DFT results

We ran r²SCAN on Bi1 Pb4 (P3̄m1) (remark: without LO-TO splitting) and found that its highest Γ-point phonon frequency is 57 cm⁻¹.